DFT results

Compound  Space group  Case  Method  Result
MgTeCl6  R3  gap: G0W0, wavelength: 230, thickness: 500  an independent-particle absorption spectrum with spin-orbit coupling (r2SCAN, with G0W0's shift)  computed height of the onset of absorption above the band gap with spin-orbit coupling 0.03 eV; refractive index at 230 nm with spin-orbit coupling 3.24; birefringence at 230 nm with spin-orbit coupling 0.590
ClScTe  Pmmn  gap: HSE06, wavelength: 589, thickness: 500  an independent-particle absorption spectrum with spin-orbit coupling (r2SCAN, with HSE06's shift)  computed height of the onset of absorption above the band gap with spin-orbit coupling 0.48 eV; refractive index at 589 nm with spin-orbit coupling 3.03; birefringence at 589 nm with spin-orbit coupling 0.761
NaAgAs2S4  P1  gap: HSE06, wavelength: 589, thickness: 500  an independent-particle absorption spectrum with spin-orbit coupling (PBE, with HSE06's shift)  computed height of the onset of absorption above the band gap with spin-orbit coupling 0.10 eV; spread of the onset of absorption between polarisations with spin-orbit coupling 0.30 eV; absorption coefficient at 589 nm with spin-orbit coupling 4.22 per μm; limiting solar efficiency of a film 500 nm thick with spin-orbit coupling 22.2 %; refractive index at 589 nm with spin-orbit coupling 3.47; birefringence at 589 nm with spin-orbit coupling 1.257
Ba2BiTaO6  R-3  gap: HSE06, wavelength: 589, thickness: 500  an independent-particle absorption spectrum with spin-orbit coupling (PBE, with HSE06's shift)  computed height of the onset of absorption above the band gap with spin-orbit coupling 0.04 eV; spread of the onset of absorption between polarisations with spin-orbit coupling 0.02 eV; absorption coefficient at 589 nm with spin-orbit coupling 0.00 per μm; limiting solar efficiency of a film 500 nm thick with spin-orbit coupling 3.5 %; refractive index at 589 nm with spin-orbit coupling 2.43; birefringence at 589 nm with spin-orbit coupling 0.019
F6P2Se6W3  P321  gap: HSE06, wavelength: 589, thickness: 500  an independent-particle absorption spectrum with spin-orbit coupling (r2SCAN, with HSE06's shift)  computed height of the onset of absorption above the band gap with spin-orbit coupling 0.00 eV; refractive index at 589 nm with spin-orbit coupling 3.23; birefringence at 589 nm with spin-orbit coupling 1.293
SnSr3Te4  I4/mmm  gap: HSE06, wavelength: 589, thickness: 500  an independent-particle absorption spectrum with spin-orbit coupling (r2SCAN, with HSE06's shift)  computed height of the onset of absorption above the band gap with spin-orbit coupling 0.02 eV; refractive index at 589 nm with spin-orbit coupling 2.67; birefringence at 589 nm with spin-orbit coupling 0.161